Q: What does TM give for As4LaPd4Sr (space group Cmmm) (remark: doubtful: it includes the strain energy of another functional's geometry)?
A: The excess enthalpy over a mechanical mixture of I4/mmm SrPd2As2 and I4/mmm LaPd2As2 is 2.362 meV atom⁻¹.